Calculated properties

| crystal | space group | system | method | result |
|---|---|---|---|---|
| Sb2B4O8(C2O4) | P21/c | - | r2SCAN+rVV10 | calculated band gap 3.3 eV |
| Na8GeO3N2 | P1 | - | r2SCAN | shear modulus 23 GPa; Young's modulus 58 GPa |
| SrMn2As2 | I4/mmm | - | r2SCANh | calculated least direct gap 1.53 eV; density 5.15 g/cm³; energy above competing phases 36 meV/atom |
| ZnGa2Se4 | P21/m | - | r2SCAN+rVV10 | net magnetic moment 0.0 μB/atom |
| Th2IrCd | Fm-3m | - | r2SCAN | calculated band gap 0.0 eV |
| AlB4O7(OH) | Pmmn | - | r2SCAN | formation energy -2.5 eV/atom |
| LiCdBi | P63mc | - | r2SCAN+D4 | shear modulus 12 GPa; Young's modulus 33 GPa |
| Zn2OS | I-42d | - | r2SCAN | density 4.88 g/cm³; energy above competing phases 65 meV/atom; cohesive energy 3.43 eV/atom |
| Rh2S3 | R-3 | (01-15) surface | r2SCAN | surface energy 0.9 J/m2 |
| BiCoGaO6 | P321 | - | PET-OMat, harmonic, on a structure that the potential relaxed and DFT didn't | lowest optical phonon at Γ (negative if imaginary) by a learned potential 95 cm⁻¹; highest phonon at Γ without the LO shift by a learned potential 656 cm⁻¹; lowest phonon among the waves that double the cell (negative if imaginary) by a learned potential 65 cm⁻¹; most imaginary phonon (negative, or 0 if there is none) by a learned potential 0 cm⁻¹; top of the phonon spectrum by a learned potential 658 cm⁻¹; mean phonon frequency by a learned potential 352 cm⁻¹ |
| CrV2O6 | Pc | - | r2SCAN+U | shear modulus 76 GPa; Young's modulus 199 GPa |
| Cr3CoGa2 | P4/mmm | - | BEEF-vdW | largest atomic moment 2.05 μB; magnetisation 0.38 T; size of the spin polarisation at Fermi level 48 % |
| GeSiSe4 | P21/c | - | r2SCAN+rVV10 | volume 29 Å³/atom |
| Pb2ZrO5 | P21/c | - | r2SCAN+rVV10 | density 8.21 g/cm³; energy above competing phases 64 meV/atom; cohesive energy 5.39 eV/atom |
| K2CrMnH7 | Pca21 | - | r2SCAN | shear modulus 11 GPa; Young's modulus 28 GPa |
| ScZr4Ti3Fe16 | P-43m | - | r2SCAN | formation energy -0.2 eV/atom |